Calculated properties

AuGaO2 (R-3m); r²SCAN; theoretical density: 10.31 g/cc; decomposition energy ΔE_d (compound minus competing phases): 3 meV atom⁻¹; E_coh per atom: 4.32 eV/atom
TlTeSe2 (P-1); r²SCAN+rVV10; theoretical density: 6.66 g/cc; decomposition energy ΔE_d (compound minus competing phases): 41 meV atom⁻¹; E_coh per atom: 2.71 eV/atom; density of states at the Fermi energy: 0.15 per eV per atom
orthorhombic HgCd2SeS2 (#36); r²SCAN+rVV10; theoretical density: 5.98 g/cc; decomposition energy ΔE_d (compound minus competing phases): 29 meV atom⁻¹; E_coh per atom: 2.61 eV/atom
Cr3RhN (Pm-3m); r²SCAN; theoretical density: 7.48 g/cc; decomposition energy ΔE_d (compound minus competing phases): 69 meV atom⁻¹; E_coh per atom: 4.47 eV/atom; density of states at the Fermi energy: 0.74 per eV per atom
ZrInSn (I41/amd); r²SCAN; theoretical density: 7.90 g/cc; decomposition energy ΔE_d (compound minus competing phases): 56 meV atom⁻¹; E_coh per atom: 4.15 eV/atom; density of states at the Fermi energy: 0.33 per eV per atom
triclinic iron molybdenum sulfide (FeMo3S4) (#2); r²SCAN; theoretical density: 5.77 g/cc; decomposition energy ΔE_d (compound minus competing phases): 24 meV atom⁻¹; E_coh per atom: 4.87 eV/atom
monoclinic sodium ruthenium oxide (Na2RuO3) (#12); r²SCAN; theoretical density: 4.86 g/cc; decomposition energy ΔE_d (compound minus competing phases): -14 meV atom⁻¹; E_coh per atom: 4.36 eV/atom
tetragonal MgGa2GeN4 (#121); r²SCAN; theoretical density: 5.27 g/cc; decomposition energy ΔE_d (compound minus competing phases): 24 meV atom⁻¹; E_coh per atom: 4.47 eV/atom
Mg2NbN3 (C2/c); r²SCAN; theoretical density: 4.89 g/cc; decomposition energy ΔE_d (compound minus competing phases): 16 meV atom⁻¹; E_coh per atom: 5.26 eV/atom
PdSn (Pm-3m); r²SCAN; theoretical density: 10.05 g/cc; decomposition energy ΔE_d (compound minus competing phases): 212 meV atom⁻¹; E_coh per atom: 3.95 eV/atom; density of states at the Fermi energy: 0.42 per eV per atom
monoclinic CoSeO3·H2O (#14); r²SCAN+U+rVV10; theoretical density: 3.93 g/cc; decomposition energy ΔE_d (compound minus competing phases): 8 meV atom⁻¹
monoclinic Dy4Mg3Co2 intermetallic (#10), no spin; r²SCAN; theoretical density: 6.61 g/cc; density of states at the Fermi energy: 0.744 per eV per atom